Calculated properties

Compound  System  Theory  Remark  Result
wurtzite ZnO alloyed with Be at 25% of the cation sites  (0001) monodomain film, in-plane biaxial strain -2%, a single quasi-random Zn36Be12O48 configuration  DFT-PBEsol  not checked against measurements; linear only in small strains  elastic modulus C11 245 GPa; elastic modulus C12 138 GPa; elastic modulus C13 116 GPa; elastic modulus C33 271 GPa; elastic modulus C44 46 GPa
polar orthorhombic (Pca21) Hf0.5Zr0.5O2 with Al on 6.25% of the cation sites and compensating vacancies on 1.56% of the O sites  (001) film at 0% biaxial strain, one quasi-random Hf15Zr15Al2O63 cell, single domain, axis 1 the long one and 3 along the polarization as counted from fluorite  DFT-PBEsol  not checked against measurements  elastic modulus C11 314 GPa; elastic modulus C22 374 GPa; elastic modulus C33 379 GPa; elastic modulus C23 128 GPa; elastic modulus C13 96 GPa; elastic modulus C12 126 GPa
wurtzite AlN with Be on 12.5% of the cation sites and compensating vacancies on 4.17% of the N sites  fully relaxed, single Al42Be6N46 SQS, single domain  DFT-PBEsol  not checked against measurements  elastic modulus C11 341 GPa; elastic modulus C12 127 GPa; elastic modulus C13 102 GPa; elastic modulus C33 318 GPa; elastic modulus C44 100 GPa
wurtzite GaN alloyed with Sb at 25% of the cation sites  fully relaxed, single Ga36Sb12N48 SQS, single domain  DFT-PBEsol  not checked against measurements; the gap is narrow, which makes responses unsure  elastic modulus C11 218 GPa; elastic modulus C12 103 GPa; elastic modulus C13 99 GPa; elastic modulus C33 260 GPa; elastic modulus C44 67 GPa
wurtzite AlN with Lu on 33.3% of the cation sites  (0001) film at -3% biaxial strain, one quasi-random Al32Lu16N48 cell, single domain  DFT-r2SCAN  not checked against measurements  elastic modulus C11 304 GPa; elastic modulus C12 153 GPa; elastic modulus C13 132 GPa; elastic modulus C33 293 GPa; elastic modulus C44 66 GPa
polar orthorhombic (Pca21) HfO2  (001) film at +1% biaxial strain, single domain, axis 1 the long one and 3 along the polarization as counted from fluorite  DFT-r2SCAN  not checked against measurements  elastic modulus C11 328 GPa; elastic modulus C22 405 GPa; elastic modulus C33 393 GPa; elastic modulus C23 123 GPa; elastic modulus C13 90 GPa; elastic modulus C12 115 GPa
Sc-doped polar orthorhombic Hf0.5Zr0.5O2 (Pca2₁) with Sc on 12.5% of cation sites and charge-compensating vacancies on 3.12% of O sites  one Hf14Zr14Sc4O62 quasi-random supercell as a single-domain (001) film, equibiaxial strain of +2%, Voigt axes set with 1 on the long axis and 3 on the polarization vector counted from the fluorite structure  DFT (LDA)  not checked against measurements  elastic modulus C11 299 GPa; elastic modulus C22 367 GPa; elastic modulus C33 373 GPa; elastic modulus C23 119 GPa; elastic modulus C13 105 GPa; elastic modulus C12 98 GPa
Zn/Si co-substituted wurtzite AlN with cation-site fractions of 8.33% Zn and 8.33% Si  (0001) monodomain film, in-plane biaxial strain -2%, a single quasi-random Al40Zn4Si4N48 configuration  DFT (LDA)  not checked against measurements  elastic modulus C11 422 GPa; elastic modulus C12 172 GPa; elastic modulus C13 118 GPa; elastic modulus C33 428 GPa; elastic modulus C44 102 GPa